Compound, Space group, System, Method, Remark, Result
Pca2_1 Hf0.5Zr0.5O2(111) ferroelectric capacitor with Pt(111) electrodes under short-circuit boundary conditions, -, "6 cation planes thick, ordered alloy, fcc Pt strained to fit the film, abrupt single-domain model, polarization counted from cubic fluorite, with Nb in place of all the outermost cations and 1/2 O added for each outermost cation at its top interface, at the top electrode", PBEsol on r2SCAN+rVV10 geometries, "the same calculation in r2SCAN+rVV10 missed its lab check; an electrode reconstructed; rough, as the potential in the film isn't linear; includes any change in the interface's bonding", change in the interfacial barrier E_C − E_F on ferroelectric switching (P away from minus toward the electrode) 0.04 eV
orthorhombic Si2CN4, Aea2, Re_C defect, DD-RSH-CAM, a charge may not be stable; the carriers may be the host's own; a further charge may be stable, q_min (lowest stable charge state) -5 e
adsorbed Ir(C2H4)2(acac) on iridium (111) carrying 7.4 O adatoms/nm², -, "1.61 nm² cell, acac: acetylacetonate", rev-vdW-DF2, -, longest carbon-oxygen bond length in the adsorbate 1.43 Å
α-cristobalite SiO2(101) slab with 4.9 single Si–OH groups per square nanometer of surface, -, "reaction In-O-H* + InMe3 → In-O-InMe2* + CH4 (next cycle's ligand exchange; following O-H* + InMe3 → O-InMe2* + CH4 and then O-InMe2* + H2O → O-InMe(OH)* + CH4 and then O-InMe(OH)* + H2O → O-In(OH)2* + CH4; the grafted In is bonded to one O and one OH of the surface), cell area 1.63 nm²", HSE06-D3(BJ)//r2SCAN+rVV10, not checked against measurements; the reference surface relaxed to a lower form; the starting fragment isn't quite the equation's, adsorption energy prior to reaction (negative values indicate binding) -0.87 eV
"aqueous conversion of [La(HSO4)(H2O)7]²⁺ (square antiprismatic, singlet, ligand bound by 1 sulfuryl O, protonated at sulfuryl O) to [La(HSO4)(H2O)8]²⁺ (tricapped trigonal prismatic, singlet, ligand bound by 1 sulfuryl O, protonated at sulfuryl O)", -, "balanced by liquid water; ligand, in any protonation state: sulfate", ωB97M-V/SMD//B3LYP-D4 with no outer waters, not checked against measurements, standard Gibbs energy change at 25 °C 1.9 kJ mol⁻¹
reaction Al(N(CH3)2)Cl* → AlCl* + N(CH3)2* on Al/Cu-terminated θ-CuAl2(101), -, -, harmonic transition-state theory on rev-vdW-DF2, this method missed its lab check on barriers, "decadic logarithm of the forward rate coefficient in s⁻¹ at 200 °C 6.0; decadic logarithm of the forward rate coefficient in s⁻¹ at 300 °C 7.3; decadic logarithm of the forward rate coefficient in s⁻¹ at 400 °C 8.2; log₁₀(k_−1/s⁻¹), reverse step, per site with θ = 1 for each reacting adsorbate, T = 300 °C 8.7"
"fluorinated monoclinic ZrO2(-111), with 18.0 F per nm²", -, "reaction Zr* + 4 F* + 2 SiCl4(g) → Zr vacancy + ZrF2Cl2(g) + 2 SiFCl3(g) at a top Zr atom (originally bonded to 6 F; already out on the surface, 6.4 Å from its lattice site), in a rebuilt form of the surface, 1.33 nm² cell", rev-vdW-DF2//r2SCAN+rVV10, "r2SCAN+rVV10 missed its lab check on which materials etch; the surface has many rebuilt forms, and lower ones may exist; the surface is metastable, as it has a lower form", ΔE_overall per atom removed 1.51 eV
an O vacancy with added F near the interface of monoclinic HfO2(001) on amorphous SiO2, -, 0.7 Å into the monoclinic HfO2 from interface 1, HSE06, one site in one model; its rebonding leaves an atom further out short of a bond; not checked against measurements, "E_b(F) at constant q = 0 (vs. free F atom, E_b > 0 means bound) 6.22 eV; binding energy (positive if bound) relative to a free F atom (Fermi level at the CBM of monoclinic HfO2) 7.34 eV"
monoclinic HfO2, P2_1/c, "nearest-neighbor Sc_Hf–Al_Hf pair, charge -1, spin 1/2, about C1 symmetry, nucleus: Hf with 7 O at 2.03 to 2.29 Å, 2.12 Å from the atom with the most spin", DD-PBE0 on HSE06 geometries, this charge is never the stable one, net spin within the atom's Voronoi cell -0.017 electrons
clean alpha-Al2O3 (0001), -, "ordered monolayer of the thiol C18H38S (R-SH → RS* + H*, R = octadecyl, H* on a surface anion), Γ = 3.41 molecules nm⁻², 2/cell", BEEF-vdW on rev-vdW-DF2 geometries, not checked against measurements, reaction energy per molecule relative to the uncoated surface and gas-phase molecules (negative = favorable) -2.40 eV
Al2O3/GaN(0001), -, N atom (bonded to 3 Ga at 1.84 Å; 2.1 Å from the defect's centre; 6.1 Å into the GaN from the interface at the N face (000-1) of GaN) at a Ga vacancy (charge -3; 6.1 Å into the GaN from the interface at the Ga face (0001) of GaN) in a stack, HSE06 ΔSCF, atoms' shifts narrowly missed their lab check; one small model of the interface; the glass has partly ordered, N 1s BE shift vs. the same atom without the defect -2.60 eV
F-43m phase of ZnTe with N-for-Te substitution at 6.25% of the Te positions (doping level 1.1×10²¹ cm⁻³), -, "periodic impurity array (q = 0), undoped r2SCAN+rVV10 latt. params., w/o SOC", LAK on r2SCAN geometries, not checked against measurements, "band velocity at E_F normalised to the undoped value after correction for band folding by the dopant array 0.93; unfolded spectral weight at the Fermi wave vector k_F 83 %; N character of the band at the Fermi surface 1.5 %; fraction of the band on the replaced host atom prior to doping, at the Fermi surface 5.1 %"
tetragonal TiTaN2, I4_1/amd, "O_i defect, at 1 bar O2, assuming no compound formation", r2SCAN, "not checked against measurements; the real crystal is probably full of vacancies, unlike this ideal one", common logarithm of the equilibrium O-to-host atom ratio in solid solution at 100 °C -15.5; common logarithm of the equilibrium O-to-host atom ratio in solid solution at 400 °C -10.9; common logarithm of the equilibrium O-to-host atom ratio in solid solution at 800 °C -8.7
amorphous Ga2O3, -, "Ga atom (bonded to 6 O; 3.53 Å from the defect) at an O vacancy holding one H (charge +1; as H on metal; the missing O was bonded to 3 Ga; nearest metals Ga at 1.6 Å, Ga at 2.8 Å, Ga at 3.0 Å, Ga at 3.1 Å and Ga at 3.3 Å)", r2SCAN, "not checked against measurements; a learned potential made the glass; without the cell's charged background, about 0.2 eV higher per unit of positive charge; with the core hole its sign may differ", Ga 1s BE shift (initial state only) vs. mean Ga BE of the defect-free film -0.03 eV; initial-state Ga 1s core-level shift (CLS) from the same atom's binding energy in the pristine structure -0.13 eV
a-InGaZnO (In:Ga:Zn = 3:2:1), -, "O atom (bonded to 3 In and 1 Zn; 3.31 Å from the defect) at interstitial H (charge -1; as H on metal; nearest metals In at 1.9 Å, In at 2.2 Å, In at 2.7 Å, In at 2.8 Å and Ga at 2.9 Å)", r2SCAN, such values missed their lab check; a learned potential made the glass; usually not the lowest form at this charge, ¹⁷O quadrupolar coupling constant C_Q -1.89 MHz; asymmetry parameter η of the electric field gradient tensor 0.84
single tantalum atom on the (100) face of nickel, -, -, RPBE, -, "nearest-neighbour distance to Ni at the saddle point for the most facile hop 2.19 Å; Δz from the clean surface's topmost atom, at the saddle point of the hop with the lowest activation energy 1.48 Å; Bader charge at the transition state for the most favourable hop 0.82 e; adatom local spin magnetic moment, magnitude, by Hirshfeld analysis at the saddle of the minimum-barrier hop 0.38 μ_B"
one Xe atom on free-standing monolayer h-BN with a 13-atom hole (the three rings about one B) whose 9 rim atoms each carry one H, -, -, HSE06-D3(BJ) on r2SCAN+rVV10 geometries, r2SCAN+rVV10 missed its lab check on the few such cases measured, adsorption energy E_ads in the physisorbed state (negative when bound) -0.246 eV
dissociation of adsorbed CO into adsorbed C and O atoms on Rh(211) with 9.4 preadsorbed CO per nm², -, supercell area of 1.07 nm², RPBE//rev-vdW-DF2, not checked against measurements, reaction energy for separately adsorbed reactants and products 1.27 eV
amorphous ternary oxide containing indium and zinc in a mole ratio of 1 to 1, -, "O atom (neighbours Zn at 2.02 Å (which has 5 O), In at 2.17 Å (5 O), In at 2.18 Å (5 O), Zn at 2.29 Å (4 O); 2.66 Å from the defect) at an O vacancy (charge 0; the missing O was bonded to 2 In and 2 Zn; nearest metals In at 1.7 Å, In at 2.0 Å, Zn at 2.1 Å, Zn at 2.5 Å and In at 3.6 Å)", LAK ΔSCF on r2SCAN geometries, not checked against measurements; a learned potential made the glass, O 1s core-level shift (CLS) from the mean O binding energy in the pristine film -0.07 eV
uncovered (110) face of tungsten, -, "O atom (bonded to O) of intact adsorbed O2, adsorbate coverage of 0.88 per nm²", r2SCAN on r2SCAN+rVV10 geometries, "at best metastable, as a reacted form is lower", "ground-state q_Bader(O) -0.19 e; net Bader charge of the core-ionized oxygen atom, core-hole charge included -0.15 e; core-hole-induced increase in the adsorbate's Bader electron count (overestimates CT) 0.84"
atomic N on the Si-terminated (112) surface of tetragonal WSi2, -, "least strongly bound atom of the N adlayer (4.8 nm⁻², 4 per cell), lowest-energy site, other adatoms remaining on the surface", rev-vdW-DF2, -, max. host atom displacement (combined effect of all N in the cell) 0.50 Å; energy cost of the host-lattice distortion caused by all N atoms in the cell together 2.16 eV
Si0.5Ge0.5(100)-2×1 capped with one Cl per dimer atom, -, "etch step Cl(g) → Cl (on its neighbour Si), with none of the surface's bonds parted (the first reaction of Cl• near the Si-Si back bond of (*Ge)(*GeCl)(*Si)SiCl), 1.22 nm² supercell", HSE06-D3(BJ)//r2SCAN+rVV10, this method missed its lab check on barriers; another bond may react more easily; its electronic state is in doubt; one random arrangement of the alloy; semilocal DFT tends to lower or remove radicals' barriers; the etchant has already bound at the start; the saddle may be that of another motion; without the halogen atom's spin-orbit coupling, energy of the transition state relative to the isolated reactants -1.16 eV
amorphous ternary oxide containing gallium and zinc in a mole ratio of 1 to 1, -, "O atom (bonded to 2 Ga and 1 Zn; 3.58 Å from the defect) at an O vacancy (charge 0; the missing O was bonded to 1 Ga and 3 Zn; nearest metals Zn at 1.6 Å, Zn at 1.6 Å, Zn at 1.9 Å, Ga at 2.2 Å and Ga at 3.2 Å)", HSE06 on r2SCAN geometries, such values missed their lab check; a learned potential made the glass, ¹⁷O quadrupolar coupling constant C_Q 4.44 MHz
3C-SiC, -, "nearest-neighbor O_C–C_Si pair, 3C polytype, charge +2, C3v symmetry, atom: the defect's O, with 3 Si as neighbours", r2SCAN, -, highest single-atom vibrational wavenumber with all other atoms frozen 502 cm-1; middle principal Einstein frequency of the atom with the rest of the lattice held fixed 498 cm-1; Einstein wavenumber along the softest principal axis (all other atoms fixed) 425 cm-1
"Mg-W codoped zincblende GaN with 37.5% and 12.5% of the cations replaced, respectively", -, "zero stress, one Ga24Mg18W6N48 special quasirandom structure (SQS)", r2SCAN+rVV10, not checked against measurements, a-axis lattice constant 4.611 Å
triclinic ordered GeSe0.75S0.25, P-1, "vanadium-for-Ge substitution, ordered alloy, Wyckoff position 2i, coordination 1 S + 2 Se, d_avg = 2.53 Å, Δμ = 0 relative to the pure elements", HSE06, a hybrid suits this metal reservoir poorly; not checked against measurements, formation energy with the Fermi level at midgap -1.66 eV; thermodynamically stable charge state at E_F = E_VBM + E_g/2 0.00 e; defect formation energy of the 0 charge state for E_F at the valence band edge -1.66 eV
amorphous ternary oxide containing indium and gallium in a mole ratio of 1 to 2, -, "O atom (bonded to 2 In and 1 Ga; 2.47 Å from the defect) at an O vacancy (charge 0; the missing O was bonded to 3 In and 1 Ga; nearest metals In at 1.7 Å, Ga at 2.1 Å, In at 2.3 Å, In at 2.4 Å and Ga at 3.0 Å)", LAK on r2SCAN geometries, such values missed their lab check; a learned potential made the glass, ¹⁷O quadrupolar coupling constant C_Q 6.05 MHz
wurtzite ZnO, P63mc, "vanadium (V, which isn't a vacancy) on Zn's site, net spin 1 μB at charge +2 and 2 μB at charge +1", HISS, this method missed its lab check, transition level ε(2+/+) measured from the VBM 1.49 eV; transition level ε(2+/+) measured down from the CBM 1.97 eV
O on C's site with added H near the interface of nitrided SiO2 on the polar faces of 4H-SiC, -, "0.9 Å into 4H-SiC from interface 1, Si face (0001) of 4H-SiC against nitrided SiO2", HSE06, one site in one model, "total spin magnetisation in charge state 0 1 μ_B; highest Hirshfeld atomic spin density, on Si, q = 0 0.38 μ_B"
SiHCl3* → SiCl3* + H* over Si-terminated CoSi2(111) in the presence of 1.8 PF3 per nm², -, supercell area of 1.12 nm², harmonic transition-state theory on r2SCAN+rVV10//rev-vdW-DF2, "the same calculation in rev-vdW-DF2 missed its lab check on clean surfaces' barriers; DFT didn't follow the whole path; may be too fast, as any rise to the separated fragments isn't counted", "decadic logarithm of the forward rate coefficient in s⁻¹ at 200 °C 7.5; decadic logarithm of the forward rate coefficient in s⁻¹ at 300 °C 8.3; decadic logarithm of the forward rate coefficient in s⁻¹ at 400 °C 8.9; log₁₀ of the reaction probability per gas-surface collision at 300 °C, without blocking by the layer -3.7"
gaseous Ge(OH)(dmamp), -, name: (1-dimethylamino-2-methyl-2-propoxo)(hydroxo)germanium, binary-encounter-Bethe (BEB) theory on G0W0 levels//ωB97X-D3(BJ), not checked against measurements, electron-impact total ionization cross section (TICS) at 10 eV 0.377 Å²; electron-impact total ionization cross section (TICS) at 12 eV 1.32 Å²; electron-impact total ionization cross section (TICS) at 15 eV 3.85 Å²; electron-impact total ionization cross section (TICS) at 20 eV 9.68 Å²; electron-impact total ionization cross section (TICS) at 30 eV 18.3 Å²; electron-impact total ionization cross section (TICS) at 50 eV 25.5 Å²
the reaction cyclo[CH(Si)CHCHCHCH]* → (Cp)* + Si* on Si-terminated Mo5Si3(110), -, -, optB88-vdW//rev-vdW-DF2, the same calculation in rev-vdW-DF2 missed its lab check, activation energy from the adsorbed reactant 0.96 eV